DFT results

[r2SCAN] Ba2PmSbO6 (space group Fm-3m), 121Sb Mössbauer spectrum: isomer shift against InSb (Sb) = 8.33 mm/s, quadrupole coupling (Sb) = 0.00 mm/s